DFT results

Q: What does r²SCAN ΔSCF on r²SCAN+rVV10 geometries give for a surface O atom (bonded to 2 Hf; accepting an H bond from N; 1.4 Å below the adsorbate-free surface's top heavy atom) beside reacted Sn(NMe2)4 (turned into C8H25N4Sn (with H from the slab, on Hf and O)) on amorphous HfO2 with 6.7 OH per nm² (coverage 0.84 per nm²) (remark: its lab check passed, but had no case like this; one small patch, and a learned potential made the glass; other products may be lower)?
A: The O 1s core-level binding energy (CLBE, from the surface's pre-adsorption vacuum level, aligned to one measured peak) is 534.20 eV, the oxygen 1s core-electron binding energy shift (ΔCEBE) from the same level in the substrate is -0.15 eV, the initial-state term of ΔE_B(O 1s) relative to the substrate line is -0.19 eV and the final-state component of the O 1s CLS (referenced to the substrate line) is 0.04 eV.

Q: What does HSE06 ΔSCF on r²SCAN+rVV10 geometries give for a surface O atom (bonded to Si, and to Si of the adsorbate; level with the adsorbate-free surface's top heavy atom) beside the adsorbed product of the step O-Si(SiCl3)Cl2* + NH3 → O-Si(SiCl3)Cl(NH2)* + HCl (earlier: Si2Cl6 binds at O-H and loses Cl as HCl; SiCl3 = trichlorosilyl) on SiO₂(101) (α-cristobalite, single SiOH: 4.9 nm⁻²) (coverage 0.61 × 10¹⁴ cm⁻²) (remark: its lab check passed, but had no case like this; the product may have lower forms)?
A: The O 1s core-level binding energy (CLBE, from the surface's pre-adsorption vacuum level, aligned to one measured peak) is 538.05 eV and the oxygen 1s core-electron binding energy shift (ΔCEBE) from the same level in the substrate is 0.10 eV.

Q: What does PBEsol ΔSCF on r²SCAN+rVV10 geometries give for a surface O atom (bonded to H and Al, and to Sn of the adsorbate; donating an H bond to O; 0.7 Å above the adsorbate-free surface's top heavy atom) beside intact adsorbed SnF4 on hydroxylated α-Al2O3(0001), with 15.3 bridging OH per nm² (coverage 0.73 per nm²) (remark: its lab check passed, but had no case like this; at best metastable, as a reacted form is lower; a bond of the surface opens)?
A: The O 1s core-level binding energy (CLBE, from the surface's pre-adsorption vacuum level, aligned to one measured peak) is 535.88 eV and the oxygen 1s core-electron binding energy shift (ΔCEBE) from the same level in the substrate is 1.54 eV.

Task: estimate the HSE06 ΔSCF on r²SCAN+rVV10 geometries result for an O atom (in C4H10AlO; bonded to C and Al) of reacted AlMe2(OiPr) (split into C4H10AlClO (with Cl from the slab, with no bond to the surface) and CH3 (on Si)) on Cl–Si(100)(2×1) with one Si–Cl bond per dimer atom (coverage 0.85 × 10¹⁴ cm⁻²) (remark: its lab check passed, but had no case like this; other products may be lower).
Answer: O 1s core-level binding energy (CLBE, from the surface's pre-adsorption vacuum level, aligned to one measured peak) 536.22 eV

Q: What does PBEsol ΔSCF on r²SCAN+rVV10 geometries give for an O atom (bonded to C; O-C 1.14 Å; one of 2 alike) of intact adsorbed Co(CO)3(NO) on bare NiSi(010), in the setting Pnma, whose b is the shortest axis (coverage 0.89 per nm²) (remark: its lab check passed, but had no case like this; the thin slab distorts; the surface is metastable, as it has a lower form; partly dissociated, with a bond stretched by over 18%; a bond of the surface opens)?
A: The binding energy E_b of the oxygen 1s level with respect to the Fermi energy after calibration to one experimental line is 532.74 eV.

Q: What does r²SCAN ΔSCF give for an O atom (bonded to 3 Al at 1.76 to 1.92 Å; 4.1 Å into the amorphous Al2O3 from the electrode's outer plane) in a stack of amorphous Al2O3 between TiN(001) electrodes (remark: atoms' shifts narrowly missed their lab check; one small model of the interface; the stack has a lower, rebuilt form; the oxide's binding energies are probably too high)?
A: The binding energy of the oxygen 1s core level from the Fermi energy, calibrated using one experimental line is 532.27 eV.

Q: What does HSE06 ΔSCF on r²SCAN+rVV10 geometries give for an O atom (in C2H3O2; bonded to C, and to In of the surface) of reacted acetic acid (split into C2H3O2 (on In and Zn) and H (on O)) on bare amorphous InGaZnO₄ substrate (coverage 0.86 × 10¹⁴ cm⁻²) (remark: its lab check passed, but had no case like this; one small patch, and a learned potential made the glass; other products may be lower)?
A: The O 1s core-level binding energy (CLBE, from the surface's pre-adsorption vacuum level, aligned to one measured peak) is 538.02 eV and the oxygen 1s core-electron binding energy shift (ΔCEBE) from the same level in the substrate is 1.98 eV.

Q: What does r²SCAN ΔSCF on r²SCAN+rVV10 geometries give for an O atom (bonded to Ru, and to Ru of the surface; one of 2 alike) of intact adsorbed RuO4 on H-covered Ru(0001) (θ = 1 ML, fcc sites) (coverage 0.99 × 10¹⁴ cm⁻²) (remark: its lab check passed, but had no case like this; at best metastable, as a reacted form is lower)?
A: The binding energy E_b of the oxygen 1s level with respect to the Fermi energy after calibration to one experimental line is 529.37 eV.

Q: What does PBEsol ΔSCF on r²SCAN+rVV10 geometries give for an O atom (in MoO2; bonded to Mo, and to 3 W of the surface; one of 2 alike) of the adsorbed product of the step MoO2Cl* → MoO2* + Cl* (earlier: MoO2Cl2 dissociates at its bond to Cl) on bare W(110) (coverage 0.88 per nm²) (remark: its lab check passed, but had no case like this; the product may have lower forms)?
A: The binding energy E_b of the oxygen 1s level with respect to the Fermi energy after calibration to one experimental line is 531.18 eV.